* Rb₂ThF₆ (P6̄2m): DFT-r2SCAN calculated minimum direct band gap 7.20 eV